DFT results

Task: estimate the DFT (PBEsol) result for Ga2 P1 Sb1 in P3m1.
Answer: DOS within ~0.4 eV of EF 0.082 states/eV per atom

Task: estimate the WC result for a Fe_Mn center in manganese sulfide (MnS₂) in Pa3̄ (25% Fe).
Answer: DOS within ~0.4 eV of EF 0.520 states/eV per atom, electron spin polarization in an energy window around EF -86.60 %, total magnetic moment per cell 3.012 μB and highest spin moment of any atom 1.158 μB

Q: What does DFT (r2SCAN) give for TiCrCN in R3m (remark: not the ground state)?
A: The DOS within ~0.4 eV of EF is 0.338 states/eV per atom, the electron spin polarization in an energy window around EF is 37.95 % and the highest spin moment of any atom is 2.555 μB.

Q: What does DFT (PBE) give for a Ti_Nb center (next to 6 P) in As1 Nb1 P1 Ta1 in Pmm2 (25% Ti) (remark: doubtful)?
A: The DOS within ~0.4 eV of EF is 0.326 states/eV per atom.

Task: estimate the DFT (PBEsol) result for a N_P⁰ center in Al2 Ga2 N3 P1 in P3m1 (32-atom cell).
Answer: DOS within ~0.4 eV of EF 0.051 states/eV per atom

Task: estimate the PBE+D3(BJ) result for a neutral Br vacancy in Sr2CuO2Br2 in I4/mmm (35-atom cell).
Answer: DOS within ~0.4 eV of EF 0.099 states/eV per atom

Task: estimate the DFT (r2SCAN) result for a neutral H interstitial in Cd2SSe in R-3m (28-atom cell).
Answer: DOS within ~0.4 eV of EF 0.073 states/eV per atom

Task: estimate the DFT (PBEsol) result for Hg substituting for Al in Ta4AlC3 in P63/mmc (25% Hg).
Answer: DOS within ~0.4 eV of EF 0.284 states/eV per atom

Task: estimate the DFT (PBEsol) result for hafnium tantalum carbide (HfTa₂C₃) in P3̄m1.
Answer: DOS within ~0.4 eV of EF 0.279 states/eV per atom

Q: What does DFT (PBE) give for a C_N center (next to 2 Hf and 4 Zr) in hafnium zirconium nitride (HfZrN₂) in P4/mmm (1 in 16)?
A: The DOS within ~0.4 eV of EF is 0.296 states/eV per atom.

Task: estimate the DFT (PBEsol) result for a neutral Ga interstitial in GaBPAs in P3m1 (36-atom cell).
Answer: DOS within ~0.4 eV of EF 0.127 states/eV per atom

Task: estimate the DFT (PBEsol) result for a V_N⁰ center in δ′-NbN (36-atom cell).
Answer: DOS within ~0.4 eV of EF 0.289 states/eV per atom